formula  symmetry  system  functional  remark  a_iso(²⁷Al) [MHz]  ²⁷Al anisotropic hyperfine constant b (A∥ = a + 2b) [MHz]
wurtzite AlN  P63mc  S on N's site next to Ti on Al's site, charge 0, spin 1, about C3v symmetry, nucleus: Al with 4 N at 1.86 to 1.94 Å, 2.72 Å from the atom with the most spin, mean of 3 alike  PBEsol on HSE06 geometries  the isotropic part lacks core polarization  5.25  0.71